First-principles data

With transition-state theory on rev-vdW-DF2//r2SCAN+rVV10, we obtain for the reaction Hf(MeCp)2Me2 → Hf(MeCp)Me2* + MeCp* (Hf(MeCp)2Me2 = dimethylbis(methylcyclopentadienyl)hafnium) at a full inhibitor layer of acetic acid (bound by AcOH → C2H3O2* + ½ H2; 7.4 per nm²) on W(110) (clean surface) (surface cell area 1.48 nm², p = 10 Pa) (remark: not checked against measurements; a surface atom is drawn up, over an unknown barrier; from a constrained structure, not a true saddle; its electronic state is in doubt; the final products' energy is unknown; the inhibitors move aside, over an unknown barrier; with estimated vibrations) a base-10 logarithm of the per-site net rate in s⁻¹ at 150 °C, assuming no competing reactions of -109.7, a base-10 logarithm of the per-site net rate in s⁻¹ at 250 °C, assuming no competing reactions of -89.4 and a base-10 logarithm of the per-site net rate in s⁻¹ at 350 °C, assuming no competing reactions of -75.5.
With transition-state theory on rev-vdW-DF2//r2SCAN+rVV10, we obtain for the reaction [C6H6N]* + SiH3(NSi2H6) → NSi2H6* + [C6H6N]SiH3* at a full inhibitor layer of aniline (bound by aniline → C6H6N* + ½ H2; 4.5 per nm²), less one molecule per cell, on bare TiN(100) (1.78 nm² cell, gas at 10 Pa) (remark: not checked against measurements; an unconfirmed saddle; the product can fall back, so it assumes a further step that takes 1 s; with estimated vibrations) a base-10 logarithm of the per-site net rate in s⁻¹ at 150 °C, assuming no competing reactions of -16.9, a base-10 logarithm of the per-site net rate in s⁻¹ at 250 °C, assuming no competing reactions of -16.7 and a base-10 logarithm of the per-site net rate in s⁻¹ at 350 °C, assuming no competing reactions of -16.6.
Calculations on the reaction Mo(PhEt)2 → Mo(PhEt)* + PhEt (Mo(PhEt)2 = bis(ethylbenzene)molybdenum) on α-cristobalite SiO2(101) with 4.9 Q³ silanols per nm² (surface cell area 1.63 nm², p = 10 Pa) with transition-state theory on HSE06-D3(BJ)//r2SCAN+rVV10 (remark: r2SCAN+rVV10 missed its lab check on sticking probabilities; a lower path may exist; the adsorbed product is no minimum; the products lie above the transition state) yield a base-10 logarithm of the per-site net rate in s⁻¹ at 150 °C, assuming no competing reactions of -22.9, a base-10 logarithm of the per-site net rate in s⁻¹ at 250 °C, assuming no competing reactions of -17.8, a base-10 logarithm of the per-site net rate in s⁻¹ at 350 °C, assuming no competing reactions of -14.7 and a base-10 logarithm of the per-site net rate in s⁻¹ at 450 °C, assuming no competing reactions of -12.8.
Calculations on the reaction C7H5O2* + H* → PhCOOH at a full inhibitor layer of benzoic acid (bound by PhCOOH + OH* → C7H5O2* + H2O; 5.0 per nm²) on a-HfO2 (6.7 OH/nm²) (1.19 nm² supercell) with transition-state theory on r2SCAN+rVV10 (remark: this method missed its lab check on layers' densities and losses; one patch of a glass that a learned potential made; the loss may only thin the layer) yield a base-10 logarithm of the per-site net rate in s⁻¹ at 150 °C, assuming no competing reactions of -1.1, a base-10 logarithm of the per-site net rate in s⁻¹ at 250 °C, assuming no competing reactions of 2.8, a base-10 logarithm of the per-site net rate in s⁻¹ at 350 °C, assuming no competing reactions of 5.5 and a base-10 logarithm of the per-site net rate in s⁻¹ at 450 °C, assuming no competing reactions of 7.3.
Calculations on the reaction MoO2Cl2 → MoO2Cl* + Cl* at a full inhibitor layer of butanethiol (bound by BuSH → C4H9S* + ½ H2; 5.6 per nm²) on Cu(110) (clean surface) (surface cell area 1.08 nm², p = 10 Pa) with transition-state theory on optB88-vdW//r2SCAN+rVV10 (remark: not checked against measurements; from a constrained structure, not a true saddle; the inhibitors move aside, over an unknown barrier; the product can fall back, so it assumes a further step that takes 1 s; the top may be a constrained point on the way into the layer; with estimated vibrations) yield a base-10 logarithm of the per-site net rate in s⁻¹ at 250 °C, assuming no competing reactions of -18.1, a base-10 logarithm of the per-site net rate in s⁻¹ at 400 °C, assuming no competing reactions of -14.4 and a base-10 logarithm of the per-site net rate in s⁻¹ at 550 °C, assuming no competing reactions of -13.9.
Calculations on the reaction N-[C6H12BO2]* + Ru(EtCp)2 → N-Ru(EtCp)* + [C6H12BO2]EtCp (Ru(EtCp)2 = bis(ethylcyclopentadienyl)ruthenium) at a full inhibitor layer of pinacolborane (bound by HBpin + H* → BC6H12O2* + H2; 1.7 per nm²) on amorphous Si3N4 with 4.3 NH2 and 4.3 NH per nm² (1.16 nm² cell, gas at 10 Pa) with transition-state theory on optB88-vdW//r2SCAN+rVV10 (remark: not checked against measurements; from a constrained structure, not a true saddle; its edge-sharing tetrahedra may be unusually reactive; one patch of a glass that a learned potential made; the final products' energy is unknown; the slab has a lower form; with estimated vibrations) yield a base-10 logarithm of the per-site net rate in s⁻¹ at 150 °C, assuming no competing reactions of -62.3, a base-10 logarithm of the per-site net rate in s⁻¹ at 250 °C, assuming no competing reactions of -50.7 and a base-10 logarithm of the per-site net rate in s⁻¹ at 350 °C, assuming no competing reactions of -42.8.
With transition-state theory on rev-vdW-DF2//r2SCAN+rVV10, we obtain for the reaction C7H15F3NSi* → CH2* + C6H13F3NSi* at a full inhibitor layer of (dimethylamino)dimethyl(3,3,3-trifluoropropyl)silane (bound by SiMe2(C2H4CF3)(NMe2) → SiC7H15NF3* + ½ H2; 1.9 per nm²) on Ru(0001) (clean surface) (1.57 nm² supercell) (remark: r2SCAN+rVV10 missed its lab check on layers' densities and losses; faster ways of decomposing weren't searched; the product can fall back, so it assumes a further step that takes 1 s; the products may lie far above their lowest places; with estimated vibrations) a base-10 logarithm of the per-site net rate in s⁻¹ at 150 °C, assuming no competing reactions of 4.1, a base-10 logarithm of the per-site net rate in s⁻¹ at 250 °C, assuming no competing reactions of 3.1, a base-10 logarithm of the per-site net rate in s⁻¹ at 350 °C, assuming no competing reactions of 2.5 and a base-10 logarithm of the per-site net rate in s⁻¹ at 450 °C, assuming no competing reactions of 2.0.
Calculations on the reaction [C6H5N]H* + Ru(EtCp)2 → [C6H5N]Ru(EtCp)* + EtCpH (Ru(EtCp)2 = bis(ethylcyclopentadienyl)ruthenium) at a full inhibitor layer of aniline (bound by aniline + OH* → C6H6N* + H2O; 4.9 per nm²), less one molecule per cell, on ZnO(0001) (wurtzite, hydroxylated, bridging OH 5.6/nm²) (surface cell area 1.44 nm², p = 10 Pa) with transition-state theory on HSE06-D3(BJ)//r2SCAN+rVV10 (remark: not checked against measurements; from a constrained structure, not a true saddle; the final products' energy is unknown; the polar slab has an unscreened field; with estimated vibrations) yield a base-10 logarithm of the per-site net rate in s⁻¹ at 150 °C, assuming no competing reactions of -76.1, a base-10 logarithm of the per-site net rate in s⁻¹ at 250 °C, assuming no competing reactions of -61.7 and a base-10 logarithm of the per-site net rate in s⁻¹ at 350 °C, assuming no competing reactions of -51.9.
With transition-state theory on HSE06-D3(BJ)//r2SCAN+rVV10, we obtain for the reaction [C6H6N]* + HfCl4 → Cl* + [C6H6N]HfCl3 at a full inhibitor layer of aniline (bound by aniline → C6H6N* + H*; 2.7 per nm²) on clean a-Al2O3 surface (surface cell area 1.11 nm², p = 10 Pa) (remark: not checked against measurements; from a constrained structure, not a true saddle; one patch of a glass that a learned potential made; the products lie above the transition state; with estimated vibrations) a base-10 logarithm of the per-site net rate in s⁻¹ at 150 °C, assuming no competing reactions of -1.2, a base-10 logarithm of the per-site net rate in s⁻¹ at 250 °C, assuming no competing reactions of 1.9 and a base-10 logarithm of the per-site net rate in s⁻¹ at 350 °C, assuming no competing reactions of 2.5.
With transition-state theory on r2SCAN+rVV10, we obtain for the reaction Si-H* + Ru(PhEt)(Et-chd) → Si-Ru(Et-chd)(PhEt·H)* (Ru(PhEt)(Et-chd) = (1-ethyl-1,4-cyclohexadiene)(ethylbenzene)ruthenium) on 4H-SiC(0001), with one H on each top Si atom (0.98 nm² cell, gas at 10 Pa) (remark: this method missed its lab check on sticking probabilities; a higher saddle may lie on the way; a lower path may exist; crowded by its periodic images; on the hexagonally stacked one of this polytype's two terraces; the product can fall back, so it assumes a further step that takes 1 s; with estimated vibrations) a base-10 logarithm of the per-site net rate in s⁻¹ at 150 °C, assuming no competing reactions of -34.3, a base-10 logarithm of the per-site net rate in s⁻¹ at 250 °C, assuming no competing reactions of -30.3, a base-10 logarithm of the per-site net rate in s⁻¹ at 350 °C, assuming no competing reactions of -27.5 and a base-10 logarithm of the per-site net rate in s⁻¹ at 450 °C, assuming no competing reactions of -25.5.
With transition-state theory on r2SCAN+rVV10, we obtain for the reaction [C5H4N]* + MoF6 → F* + [C5H4N]MoF5* at a full inhibitor layer of pyridine (bound by pyridine → C5H4N* + ½ H2; 4.6 per nm²) on Mo(110) (clean surface) (surface cell area 1.54 nm², p = 10 Pa) (remark: not checked against measurements; each molecule is taken to wait as the bound ion; from a constrained structure, not a true saddle; the adsorbed precursor is ionized, so this holds only at about one per cell; the product can fall back, so it assumes a further step that takes 1 s; with estimated vibrations) a base-10 logarithm of the per-site net rate in s⁻¹ at 250 °C, assuming no competing reactions of -6.9, a base-10 logarithm of the per-site net rate in s⁻¹ at 400 °C, assuming no competing reactions of -5.6 and a base-10 logarithm of the per-site net rate in s⁻¹ at 550 °C, assuming no competing reactions of -4.7.
With transition-state theory on optB88-vdW//r2SCAN+rVV10, we obtain for the reaction MoO2Br2 → MoOBr2* + O* on bare cubic TaN(100), distorted (1.54 nm² cell, gas at 10 Pa) (remark: r2SCAN+rVV10 missed its lab check on sticking probabilities; a higher saddle may lie on the way; a structure isn't fully relaxed; its electronic state is in doubt; other bonds change too; the ideal slab's distortion is peculiar to this cell; the product can fall back, so it assumes a further step that takes 1 s; the product is barely a minimum; the saddle may be that of another motion; with estimated vibrations) a base-10 logarithm of the per-site net rate in s⁻¹ at 150 °C, assuming no competing reactions of -11.7, a base-10 logarithm of the per-site net rate in s⁻¹ at 250 °C, assuming no competing reactions of -9.3, a base-10 logarithm of the per-site net rate in s⁻¹ at 350 °C, assuming no competing reactions of -7.7 and a base-10 logarithm of the per-site net rate in s⁻¹ at 450 °C, assuming no competing reactions of -6.5.